DFT results

| formula | symmetry | method | remark | energy of mixing from SnSe and GeSe in the Fm-3m structure [meV/atom] |
|---|---|---|---|---|
| tetragonal ordered Sn₀.₅Ge₀.₅Se | P4/mmm | rev-vdW-DF2 | doubtful: the cell and its end members may not have kept one structure | 29.39 |